Computed values

Mn$_{2}$TiS$_{4}$(010) surface in C2/m, 8.2 Å film | hybrid DFT (HSE06) (remark: doubtful) | work function: 5.32 eV
PtTa2S4Se2, Br substituting for Se in a sheet, 1 in 10 | GAM | work function: 5.01 eV